Computed values

Cd4SSe2Te (R3m) by DFT-PBEsol → lowest optical phonon at the zone centre (negative if imaginary) 23.89 cm⁻¹
SrAg2Se2 (P-3m1) by BLYP → lowest optical phonon at the zone centre (negative if imaginary) 49.84 cm⁻¹
ω-Nb (P6/mmm), +3% uniaxial strain along [1-100] by EAM (force field) → lowest optical phonon at the zone centre (negative if imaginary) -156.2 cm⁻¹
Ni3In2Se2 (R-3m), -2.25% biaxial strain in the (11-20) plane by DFT-PBEsol → lowest optical phonon at the zone centre (negative if imaginary) 84.22 cm⁻¹
Al2B2P3As (P3m1) by DFT (r2SCAN) → lowest optical phonon at the zone centre (negative if imaginary) 70.07 cm⁻¹
Y4HfZrZn6 (C2/m) by SevenNet-l3i5 (machine-learned potential) → lowest optical phonon at the zone centre (negative if imaginary) 63.90 cm⁻¹
Ag2CuAl (Pmmm) by DFT-PBEsol → lowest optical phonon at the zone centre (negative if imaginary) 80.19 cm⁻¹
Hf4PtZn (Cmmm) by DFT (r2SCAN) → lowest optical phonon at the zone centre (negative if imaginary) 53.14 cm⁻¹
Ta4Nb3 (P6/mmm), (0001) in-plane biaxial strain of -3.6%, no out-of-plane cell relaxation by DFT-PBEsol → lowest optical phonon at the zone centre (negative if imaginary) 93.48 cm⁻¹
Ba4CaTe5 (I4/mmm), (110) in-plane biaxial strain of +2.4% by PET-OMat-S (machine-learned potential) → lowest optical phonon at the zone centre (negative if imaginary) -31.89 cm⁻¹
Mg2SO (Cmmm) by DFT-PBEsol → lowest optical phonon at the zone centre (negative if imaginary) 52.20 cm⁻¹, mean electronic relative permittivity 3.763, long-wavelength refractive index (mean over directions) 1.940
3C-silicon carbide (F-43m), (111) in-plane biaxial strain of +3% by DFT (r2SCAN) → lowest optical phonon at the zone centre (negative if imaginary) 733.8 cm⁻¹